| Formula | Symmetry | Method | Remark | Formation energy referenced to the Pm-3m phases of PtAl and PtGa [meV/atom] |
|---|---|---|---|---|
| ordered PtAl0.75Ga0.25 | Im-3m, no. 229 | r2SCAN | doubtful: the cell and its end members may not have kept one structure | 7.011 |